Task: estimate the transition-state theory on HSE06-D3(BJ)//r2SCAN+rVV10 result for trimethylgallium adsorbed on a full inhibitor layer of (dimethylamino)trimethylsilane (bound by SiMe3(NMe2) + H* → SiC3H9* + C2H7N; 2.8 per nm²) on amorphous SiO2 surface with an OH density of 4.1 nm⁻² (1.45 nm² cell) (remark: not checked against measurements; one patch of a glass that a learned potential made; the slab has a lower form; with estimated vibrations).
Answer: Arrhenius activation energy of molecular desorption (250 °C) 0.42 eV, log10 of the rate constant of molecular desorption in s⁻¹ (150 °C) 11.1, log10 of the rate constant of molecular desorption in s⁻¹ (250 °C) 12.0 and log10 of the rate constant of molecular desorption in s⁻¹ (350 °C) 12.7

Task: estimate the transition-state theory on r2SCAN+rVV10 result for HfCl4 adsorbed on a full inhibitor layer of dichlorodimethylsilane (bound by SiMe2Cl2 + H* → SiC2H6Cl* + HCl; 3.3 per nm²), less one molecule per cell, on amorphous HfO2 surface with an OH density of 6.7 nm⁻² (1.19 nm² cell) (remark: not checked against measurements; one patch of a glass that a learned potential made; with estimated vibrations).
Answer: Arrhenius activation energy of molecular desorption (250 °C) 1.19 eV, log10 of the prefactor of molecular desorption in s⁻¹ (250 °C) 17.9, log10 of the rate constant of molecular desorption in s⁻¹ (150 °C) 3.6, log10 of the rate constant of molecular desorption in s⁻¹ (250 °C) 6.4 and log10 of the rate constant of molecular desorption in s⁻¹ (350 °C) 8.2